First-principles data

r²SCAN gives the (001) face of GaHoPd (Pnma, orthorhombic) (Ho-terminated, with Pd beneath) an electron work function of 3.26 eV.

r²SCAN gives the (001) face of Ge2Rh2Yb (I4/mmm, tetragonal) (Yb-terminated, with Ge beneath) an electron work function of 2.64 eV.